First-principles data

| Crystal | Space group | Functional | Result |
|---|---|---|---|
| hexagonal LaCuZn | P-62m | r²SCAN | mean atomic volume 21 Å³/atom |
| monoclinic Mn7CrO16 | P2/m | r2SCAN+U | mean Bader effective charge Q_B of Mn 1.99 e; mean Bader effective charge Q_B of Cr 2.06 e; mean Bader effective charge Q_B of O -1.00 e |
| tetragonal LaYCr2O8 | I-4m2 | r2SCAN+U | occupation n_3d per Cr atom 3.9; chromium 3d band centre (filled states only, valence band top at zero) -5.04 eV; occupation n_2p per O atom 4.7; oxygen 2p band centre (filled states only, valence band top at zero) -4.08 eV |
| KAu5 | P6/mmm | r²SCAN | Au 5d PDOS at E_F (states/eV/Au atom) 0.071 |